Q: What does DFT-r2SCAN give for an isolated 1.05 nm thick (110) slab of rhodium aluminide (Pm-3m, #221) (slab of 5 atomic layers, ordered N adlayer (8 atoms/nm²) on the top surface, 300 K, transport along [001]) (remark: not checked against measurements; magnetic here, unlike the bulk, perhaps spuriously; functionals differ widely on its moments; the adsorbed layer is unstable against desorbing as molecules)?
A: The ballistic conductance per width (Fermi level shifted by -0.2 eV) is 8.92 G₀/nm, the ballistic conductance per width (Fermi level shifted by -0.1 eV) is 8.57 G₀/nm, the ballistic conductance per width (Fermi level shifted by +0.1 eV) is 7.06 G₀/nm and the ballistic conductance per width (Fermi level shifted by +0.2 eV) is 6.63 G₀/nm.